Crystal	Symmetry	System	Functional	Remark	Result
Au<sub>5</sub>Sn intermetallic	R32, No. 155	Cd<sub>Sn</sub> center, 1 in every 4 substituted	DFT (r2SCAN)	doubtful	substitution energy -0.4 eV
scandium indium telluride (ScIn<sub>3</sub>Te<sub>4</sub>)	-	film with its surfaces parallel to the (100) planes, approximately 8 Å thick, with S on the outermost Te sites	DFT (PBE)	-	electron affinity 4.7 eV
(010) Al<sub>4</sub>PAs<sub>3</sub> surface	Cm, No. 8	thickness t = 9.9 Å	DFT (PBEsol)	-	ionization energy 5.5 eV
InGaAl₂O₆	Cm	-	DFT (PBE)	-	formation energy -2.3 eV/atom
Ga2NP	P3m1	(11-20) surface, 7.0 Å film	MACE-MPA-0 (machine-learned potential)	-	surface energy 0.4 J/m2
hafnium platinum sulfide (HfPtS<sub>4</sub>)	P2/m, No. 10	-	r2SCAN+rVV10	doubtful: the cell's symmetry or starting geometry may have kept it from a lower structure	calculated smallest direct gap 1.123 eV
Re2C	P63/mmc	Fe substituting for Re, 1 in 16	RPBE	-	density of states within about 0.4 eV of the Fermi level 0.299 states/eV per atom
InB2P2As	I-4m2	neutral Li interstitial, 30-atom cell, from the pure elements	DFT (PBE)	doubtful: it includes the strain energy of another functional's geometry	formation energy 1.3 eV
wurtzite InAs	P6<sub>3</sub>mc, No. 186	In<sub>i</sub>[0] center, 36-atom simulation cell, -3% equibiaxial strain parallel to (0001)	DFT (PBE)	-	calculated gap between filled and empty levels 0.000 eV
hafnium zirconium selenide (Hf<sub>3</sub>ZrSe<sub>8</sub>)	P2/m, No. 10	ultrathin sheet, number of layers: 1	optB88-vdW	-	electron affinity 5.2 eV
tantalum niobium carbide (TaNbC<sub>2</sub>)	P4/mmm, No. 123	(110)-oriented surface, thickness t = 8.9 Å	optB86b-vdW	doubtful: it includes the strain energy of another functional's geometry	surface energy 1.9 J/m2
Mg<sub>4</sub>AgAu<sub>3</sub> intermetallic	Im-3m, No. 229	-	SevenNet-l3i5 (machine-learned potential)	-	shear modulus (Hill average) 10.15 GPa; Young's modulus (Hill average) 29.18 GPa; highest zone-centre vibration of the computed cell 240.1 cm⁻¹; energy of mixing from MgAu and MgAg in the Pm-3m structure 2.284 meV/atom